Simulation summary

Compound  Case  Method  Remark  Share of the conduction band edge on S [%]  Spin splitting of the conduction band edge (minority minus majority) [eV]
AlN:S (P6_3mc, N_S = 6.7×10²⁰ cm⁻³, substitutional on 1.39% of the N sublattice)  periodic array of neutral dopants, undoped r2SCAN lattice, site symmetry m, no SOC  r²SCAN  not checked against measurements  0.6  -0.125